wurtzite GaN (P6_3mc), Li dopant on a Ga site next to an O dopant on a N site, charge +1, spin 1, about C1 symmetry, nucleus: Ga with 4 N at 1.92 to 1.95 Å, 1.95 Å from the atom with the most spin by PBEsol on HSE06 geometries → quadrupole coupling eQVzz/h of ⁶⁹Ga 8.78 MHz, net spin on the atom (in its Voronoi cell) -0.002 electrons
β-Ga2O3, Mg dopant on a Ga site next to a native Ga interstitial, charge +1, spin 1/2, on the Ga site with 6 O at a mean 2.00 Å, about C1 symmetry, nucleus: Ga with 4 O at 1.82 to 2.21 Å and 1 Ga at 2.48 Å, part of the defect and with the most spin by r²SCAN on HSE06 geometries (remark: this charge is never the stable one) → quadrupole coupling eQVzz/h of ⁶⁹Ga -20.9 MHz, net spin on the atom (in its Voronoi cell) 0.280 electrons